formula & space group & case & theory & remark & result \\
\hline
B12Mg & Fm-3m & (311) surface plane & r2SCAN+rVV10 & perhaps lowered by a distortion & surface formation energy 2.78 J/m2 \\
Ga2Mg2SSe4 & P-3m1 & (0001) surface plane & r2SCAN+rVV10 & - & ionization energy 5.30 eV \\